Calculated properties

crystal  space group  method  distance to the next valence band [eV]
SnCs2I3Cl  Immm  r²SCAN+rVV10  1.84
Ba8P5I  I-4  r²SCAN+rVV10  0.01
C24H20N4O4  P-1  r²SCAN+rVV10  0.92
CuPbNaO4  Imma  DFT-r2SCAN  0.35
HfCaNa2H8  I-4  DFT-r2SCAN  0.31
TlHgRbTe  F-43m  r²SCAN+rVV10  0.76
Nb2O5  C2  DFT-r2SCAN  0.94
Zn3LuP3  P63/mmc  DFT-r2SCAN  0.00
WCaO4  I41/amd  DFT-r2SCAN  0.03
Hg3CaCs4F12  Im-3m  DFT-r2SCAN  0.77
TaC2H6SeCl5  Cmc21  r²SCAN+rVV10  0.00
Hf4Ca3SrO12  Pm  DFT-r2SCAN  0.00
ZnAgKCl4  P21/m  r²SCAN+rVV10  0.00
C12H10Cl3P  C2/c  r²SCAN+rVV10  0.00
C13H19BO3  P-1  r²SCAN+rVV10  0.00
Sr3ScAs3  Pnma  r²SCAN+rVV10  0.00